Simulation summary

When Nb2VCo3 (space group P63/mmc) is calculated with r2SCAN, the volume per atom is 13.2 Å³/atom. When Fe5Sn (space group P-3m1) is calculated with r2SCAN, the calculated electronic band gap is 0.00 eV. We ran HSE06 on ZnBeO2 (space group Pna21) and found that its heat of formation is -2.17 eV per atom. When the (031) surface of Er5Ni3Al3Ge4 (space group Pmmn) (no spin) is calculated with r2SCAN, the E_vac − E_F is 3.60 eV. We ran r2SCAN on AgGaSiO4 (space group R3c) and found that its total (electronic + ionic) dielectric constant is 4.4. When Sr2OTe (space group P4/nmm) is calculated with r2SCAN, the heat of formation is -2.51 eV per atom. When ScRu2B3 (space group Cmcm) is calculated with r2SCAN (remark: the magnetic order is undecided), the maximum local moment m_max is 0.07 Bohr magnetons, the volume magnetization μ_0M is 0.01 T, the magnitude of the spin polarization at the Fermi level is 45 % and the ferromagnetic stabilization energy relative to the lowest competing magnetic order is 1 meV per magnetic atom. We ran r2SCAN on La2In3Sn3 (space group P4mm) and found that its heat of formation is -0.60 eV per atom. When Ag3Sn2Si3P6 (space group I-43m) is calculated with G₀W₀@r2SCAN, the G0W0 Fermi surface complexity factor for electrons is 5.3, the m_e* (G0W0, lightest direction) is 0.34 m_e, the maximum eigenvalue of the G0W0 electron effective mass tensor is 0.34 m_e, the assured Fermi surface complexity factor for electrons from G0W0 is 5.3 and the assured electron density-of-states effective mass (G0W0) is 1.02 m_e. When Ta5Nb5Mo2 (space group C2/m) is calculated with r2SCAN, the heat of formation is -0.05 eV per atom. We ran r2SCAN+rVV10 on ilmenite lithium metaniobate and found that its r2SCAN-BTE κ_l ∥ a at 300 K is 3.97 W/m·K, its r2SCAN lattice thermal conductivity κ_L in the b direction at 300 K from the phonon Boltzmann equation is 3.97 W/m·K, its lattice thermal conductivity along the c axis at 300 K (BTE, r2SCAN) is 3.24 W/m·K, its Λ_50 at 300 K (phonon BTE, r2SCAN) is 14.4 nm, its average LTC at 300 K excluding isotope scattering, from r2SCAN Boltzmann transport calculations is 3.73 W/m·K and its four-phonon contribution to the total scattering rate of heat-carrying phonons at 300 K (BTE, r2SCAN) is 12.2 %. In the lab, LiNbO3 (R3c) shows a thermal conductivity of 4.5 W/(m K) (single crystal, in the basal plane, 300 K) and a thermal conductivity of 4.4 W/(m K) (single crystal, along c, 300 K). We ran r2SCAN+U+rVV10 on Sr2CuO3Cl (space group P4/nmm) and found that its shear modulus G is 50 GPa and its elastic modulus is 124 GPa.